Calculated properties

Task: estimate the r²SCAN+rVV10 result for the reaction SiHCl(g) + H* → SiH2Cl* (insertion in a surface bond) at a surface Ge atom next to Si on H-covered Si(001)-2×1 (2.36 nm² cell).
Answer: Si-Ge internuclear distance across the new bond in the optimized product structure 2.38 Å and Si-H internuclear distance across the new bond in the optimized product structure 1.48 Å